First-principles data

1. H-loss channel forming CCl$_{2}$CCl⁻ in DEA to gaseous C$_{2}$HCl$_{3}$, parent molecule: trichloroethylene: PBE0-D3(BJ)//ωB97X-D3(BJ) (remark: not checked against measurements) thermochemical threshold at 0 K 2.12 eV
2. FeI(CO)$_{3}$⁺ + CO + 2e⁻ channel in electron ionization of gas-phase FeI(CO)$_{4}$: ωB97M-V//ωB97X-D3(BJ) (remark: not checked against measurements; far from the other functionals; a ground state's spin is unsure) thermochemical threshold at 0 K 8.48 eV
3. gas-phase dissociative electron attachment e⁻ + MoCl4(PMe3)2 → MoCl4(PMe3)⁻ + PMe3: ωB97M-V//ωB97X-D3(BJ) (remark: not checked against measurements) thermochemical threshold at 0 K -1.49 eV
4. Br⁻ production by DEA to gas-phase CHFClBr with CHFCl as the neutral fragment: r²SCAN-D4//ωB97X-D3(BJ) (remark: not checked against measurements) thermochemical threshold at 0 K -0.69 eV
5. gas-phase dissociative electron attachment e⁻ + Se2 → Se⁻ + Se, parent molecule: diselenium: PBE0-D3(BJ)//ωB97X-D3(BJ) (remark: not checked against measurements) thermochemical threshold at 0 K 1.52 eV
6. I-loss channel forming PtI$_{3}$⁻ in DEA to gaseous PtI$_{4}$: CCSD(T)//ωB97X-D3(BJ) (remark: not checked against measurements) thermochemical threshold at 0 K -2.98 eV
7. gas-phase EI fragmentation RuFCl$_{3}$ + e⁻ → [RuFCl$_{2}$]⁺ + Cl + 2e⁻: r²SCAN-D4//ωB97X-D3(BJ) (remark: not checked against measurements; a ground state's spin is unsure) thermochemical threshold at 0 K 12.04 eV
8. the gas-phase dissociative electron attachment e⁻ + CH2(SiCl3)2 → SiCl3CH2SiCl2⁻ + Cl, parent molecule: bis(trichlorosilyl)methane: r²SCAN-D4//ωB97X-D3(BJ) (remark: not checked against measurements) thermochemical threshold at 0 K 2.12 eV
9. gas-phase dissociative ionization e⁻ + CpH → Cp⁺ + H + 2 e⁻, parent molecule: cyclopentadiene: r²SCAN-D4//ωB97X-D3(BJ) thermochemical threshold at 0 K 11.45 eV
10. gas-phase ion-pair formation e⁻ + ZnEt(NCO) → ZnEt⁺ + NCO⁻ + e⁻: r²SCAN-D4//ωB97X-D3(BJ) (remark: not checked against measurements) thermochemical threshold at 0 K 8.15 eV
11. gas-phase ion-pair formation e⁻ + AlCl2(NHMe) → AlCl(NHMe)⁺ + Cl⁻ + e⁻: ωB97M-V//ωB97X-D3(BJ) (remark: not checked against measurements) thermochemical threshold at 0 K 8.67 eV
12. gas-phase dissociative ionization e⁻ + P(OMe)3 → P(OMe)2⁺ + OCH3 + 2 e⁻: r²SCAN-D4//ωB97X-D3(BJ) (remark: not checked against measurements) thermochemical threshold at 0 K 10.21 eV